Calculated properties

Task: estimate the HLE17 result for B1 americium monophosphide.
Answer: magnetic moment 3.00 μB/atom

Task: estimate the LDA result for Pt$_5$Ti$_3$ (P4/mmm).
Answer: density of states within about 0.4 eV of the Fermi energy 0.607 states/eV per atom

Q: What does HSE06 give for the (10$\bar{1}$0) surface plane of NiPd$_5$ (R32) (4.0 Å film) (remark: doubtful: it includes the strain energy of another functional's geometry)?
A: The surface formation energy is 1.34 J m-2.

Q: What does r2SCAN give for In5Ga3As8 (Pm)?
A: The lattice constant a is 7.292 Å, the unit-cell parameter b is 4.196 Å and the length of lattice vector c is 13.93 Å.

Task: estimate the vdW-DF result for AgAu$_3$CaSr (C2) (remark: doubtful: it includes the strain energy of another functional's geometry).
Answer: ΔE$_{mix}$ vs. Fmmm Sr$_2$Au$_3$Ag and Fmmm Ca$_2$Au$_3$Ag 4.777 meV per atom

Q: What does r2SCAN give for Ir$_\text{Pt}$ in PtScRa$_2$O$_6$ (Fm$\bar{3}$m) (1 in 4)?
A: The lattice constant a is 8.260 Å, the mean dopant-site bond length (CN = 6) is 1.950 Å and the relative change in mean atomic volume is 0.006 %.

Task: estimate the MGGAC result for the (111) surface plane of RhCa$_8$ (Fm$\bar{3}$m) (6.4 Å film) (remark: doubtful).
Answer: E$_{vac}$ − E$_F$ 2.75 eV

Q: What does PET-MAD-S 1.6 (machine-learned potential) give for VCaB$_4$ (P6/mmm)?
A: The elastic stiffness constant C$_{44}$ is 164.5 GPa, the ν$_H$ is 0.107, the longitudinal acoustic velocity (polycrystalline average) is 10.40 km s⁻¹, the aggregate shear-wave velocity V$_S$ is 6.898 km s⁻¹ and the elastic-constant Debye temperature T$_D$ is 1055 K.

Q: What does r2SCAN+SOC give for Hf3NbAl2C2 (P3m1)?
A: The density of states within about 0.2 eV of the Fermi energy is 0.316 states/eV per atom.

Task: estimate the MACE-MPA-0 (machine-learned potential) result for the (001) surface plane of Er$_2$Mg (I4/mmm) (13.2 Å film).
Answer: surface formation energy 1.25 J m-2

Q: What does HSE06 give for CdGeN$_2$ (cadmium germanium nitride) (I$\bar{4}$2d)?
A: The theoretical electronic band gap is 2.05 eV.

Q: What does r2SCAN+SOC give for B$_\text{C}$ in ZnV$_4$GeC$_2$ (P$\bar{6}$m2) (1 in 8)?
A: The density of states within about 0.4 eV of the Fermi energy is 0.632 states/eV per atom.

Q: What does HSE06 give for the (010) surface of Fe5NiAl6 (Cmmm) (6.0 Å film)?
A: The theoretical electronic band gap is 0.00 eV.

Q: What does HSE06 give for Ag substituting for Pt (site 2 of 3) in TaRh6Pt5 (Cmmm) (1 in 15)?
A: The density of states within about 0.4 eV of the Fermi energy is 0.742 states/eV per atom.

Q: What does PET-OMat-S (machine-learned potential) give for IrV$_2$Ti (F$\bar{4}$3m)?
A: The volume per atom is 14.1 Å3/atom.

Task: estimate the LDA result for the (11-20) surface of CsNaCd2Sb2 (P-3m1) (12.1 Å film) (remark: doubtful: it includes the strain energy of another functional's geometry).
Answer: surface formation energy 0.39 J m-2